substitutional Ga at the Mo site 1.7 Å below the Si-terminated (10-11) surface of hexagonal MoSi₂, structural relaxation displaces gallium from the site by rev-vdW-DF2 => vertical offset of Ga above the highest atoms of the clean substrate 0.24 Å, shift of Ga from its lattice site 2.15 Å, closest gallium–silicon contact distance 2.47 Å, closest gallium–molybdenum contact distance 2.74 Å, q_Bader(Ga) 0.24 e, maximum host-atom displacement Δr_max 0.28 Å
Ga_Pd defect 4.5 Å below the Pd(111) surface by rev-vdW-DF2 => vertical offset of Ga above the highest atoms of the clean substrate -4.51 Å, shift of Ga from its lattice site 0.00 Å, closest gallium–palladium contact distance 2.72 Å, q_Bader(Ga) 0.71 e, maximum host-atom displacement Δr_max 0.04 Å